MACE-MPA-0 (machine-learned potential) gives La2YAl3O9 in Cmmm ((001) biaxial strain, ε = +1.6%) an energy relative to the unstrained cell of 6.181 meV/atom and a mean in-plane stress, positive in tension of 5.575 GPa.

rev-vdW-DF2 gives Ge2SSe in Pmc21 (+1.5% biaxial strain in the (001) plane) an energy relative to the unstrained cell of 2.680 meV/atom and a mean in-plane stress, positive in tension of 1.344 GPa.